Calculations on trigonal ClPZr (P3m1) with DFT-LDA yield a lowest q = 0 optical phonon frequency ν_opt (minus sign if imaginary) of 144.2 cm^-1, a mean electronic dielectric constant ε∞ of 10.88 and a mean long-wavelength refractive index of 3.299.
With DFT-LDA, we obtain for hexagonal AsLi3 (P6/mmm) a lowest q = 0 optical phonon frequency ν_opt (minus sign if imaginary) of 31.29 cm^-1.
Calculations on tetragonal PS4Y (I-4) with PET-OMAD-S (machine-learned potential) yield a lowest q = 0 optical phonon frequency ν_opt (minus sign if imaginary) of 83.01 cm^-1.
Calculations on 3R-MoS2 (R3m) (+2.25% (0001) biaxial strain, out-of-plane dimension fixed) with DFT-LDA yield a lowest q = 0 optical phonon frequency ν_opt (minus sign if imaginary) of 286.7 cm^-1.
Calculations on tetragonal Cl6Cs2GeSn (P4/mmm) with DFT-LDA yield a lowest q = 0 optical phonon frequency ν_opt (minus sign if imaginary) of -113.0 cm^-1.
With PET-OMAD-S (machine-learned potential), we obtain for orthorhombic HfPd (Cmcm) (in the HfAl lattice) a lowest q = 0 optical phonon frequency ν_opt (minus sign if imaginary) of 84.44 cm^-1.
Calculations on hexagonal GeSb4Te7 (P-3m1) with rVV10 yield a lowest q = 0 optical phonon frequency ν_opt (minus sign if imaginary) of 10.15 cm^-1.
Calculations on PbZnSeTe (P3m1) with GGA-PBE yield a lowest q = 0 optical phonon frequency ν_opt (minus sign if imaginary) of 14.00 cm^-1.
With GGA-PBEsol, we obtain for tetragonal HNi (P42/mmc) a lowest q = 0 optical phonon frequency ν_opt (minus sign if imaginary) of 82.59 cm^-1.
Calculations on In3GaN3As (P3m1) with r²SCAN yield a lowest q = 0 optical phonon frequency ν_opt (minus sign if imaginary) of 35.67 cm^-1.
With PBE+D3(BJ), we obtain for wurtzite InN (under biaxial strain of +0.75% in the (0001) plane) a lowest q = 0 optical phonon frequency ν_opt (minus sign if imaginary) of 81.78 cm^-1.
Calculations on orthorhombic CN2TiW2 (Amm2) with PET-OMat-S (machine-learned potential) yield a lowest q = 0 optical phonon frequency ν_opt (minus sign if imaginary) of 130.0 cm^-1.
With MACE-MPA-0 (machine-learned potential), we obtain for tetragonal Pb2SSe (P4/mmm) (uniaxial strain ∥ [001]: +3%, transverse dimensions constant) a lowest q = 0 optical phonon frequency ν_opt (minus sign if imaginary) of -72.26 cm^-1.
With GGA-PBEsol, we obtain for rhombohedral CdSi2 (R-3m) a lowest q = 0 optical phonon frequency ν_opt (minus sign if imaginary) of 48.33 cm^-1.
Calculations on rhombohedral GeSi (R3m) with GGA-PBE yield a lowest q = 0 optical phonon frequency ν_opt (minus sign if imaginary) of 87.12 cm^-1.
Calculations on trigonal CNTa4 (P-3) with PET-OMat-S (machine-learned potential) yield a lowest q = 0 optical phonon frequency ν_opt (minus sign if imaginary) of 76.60 cm^-1.
Calculations on a two-dimensional (2D) nanosheet of AlI2Pd5 (uniaxial strain of +1.5% in the sheet plane, transverse to the shortest primitive vector, no Poisson relaxation) with GGA-PBEsol yield a lowest q = 0 optical phonon frequency ν_opt (minus sign if imaginary) of 59.48 cm^-1.
With PET-MAD-S 1.6 (machine-learned potential), we obtain for rhombohedral As4In5P (R3m) a lowest q = 0 optical phonon frequency ν_opt (minus sign if imaginary) of 31.16 cm^-1.
With GGA-PBE, we obtain for tetragonal AuBr6Cs2In (I4/mmm) a lowest q = 0 optical phonon frequency ν_opt (minus sign if imaginary) of -30.14 cm^-1, a mean electronic dielectric constant ε∞ of 4.522 and a mean long-wavelength refractive index of 2.127.
With rev-vdW-DF2, we obtain for 2H-NbS2 (P63/mmc) a lowest q = 0 optical phonon frequency ν_opt (minus sign if imaginary) of 17.92 cm^-1.
With r²SCAN, we obtain for rhombohedral HgSTeZn (R3m) (at a pressure of 4 GPa) a lowest q = 0 optical phonon frequency ν_opt (minus sign if imaginary) of 27.17 cm^-1.
With PBE+D3(BJ), we obtain for a sheet of InSe a lowest q = 0 optical phonon frequency ν_opt (minus sign if imaginary) of 35.81 cm^-1.
With GGA-PBE, we obtain for monoclinic AlInN6Sc4 (C2/m) (uniaxial strain ∥ [001]: +1%) a lowest q = 0 optical phonon frequency ν_opt (minus sign if imaginary) of 128.7 cm^-1.
Calculations on a sheet of MoSSe with MACE-MPA-0 (machine-learned potential) yield a lowest q = 0 optical phonon frequency ν_opt (minus sign if imaginary) of 184.6 cm^-1.
With DFT-LDA, we obtain for In2GaP3 (Imm2) a lowest q = 0 optical phonon frequency ν_opt (minus sign if imaginary) of 67.16 cm^-1.
With GGA-PBE, we obtain for TiSiO4 (Cmmm) a lowest q = 0 optical phonon frequency ν_opt (minus sign if imaginary) of 25.89 cm^-1.
With PET-MAD-S 1.6 (machine-learned potential), we obtain for CuAu-ordered AsGa2Sb ([110]–[001] shear strain: +2.25%) a lowest q = 0 optical phonon frequency ν_opt (minus sign if imaginary) of 72.12 cm^-1.
Calculations on tetragonal AsIn2P (P-4m2) (under biaxial strain of +2.25% in the (001) plane) with GGA-PBEsol yield a lowest q = 0 optical phonon frequency ν_opt (minus sign if imaginary) of 58.33 cm^-1.
With SevenNet-l3i5 (machine-learned potential), we obtain for cubic AlCTa3 (Pm-3m) a lowest q = 0 optical phonon frequency ν_opt (minus sign if imaginary) of 84.22 cm^-1.
With PET-OMat-S (machine-learned potential), we obtain for tetragonal O2Zr (P42/nmc) (uniaxial strain ∥ [110]: +0.5%) a lowest q = 0 optical phonon frequency ν_opt (minus sign if imaginary) of 88.00 cm^-1.
Calculations on Nb2WCN2 (I4mm) with SevenNet-l3i5 (machine-learned potential) yield a lowest q = 0 optical phonon frequency ν_opt (minus sign if imaginary) of 31.20 cm^-1.
With GGA-PBEsol, we obtain for monoclinic Al5BP6 (Cm) (in the Ga5BP6 lattice) a lowest q = 0 optical phonon frequency ν_opt (minus sign if imaginary) of 106.1 cm^-1 and a mean electronic dielectric constant ε∞ of 9.088.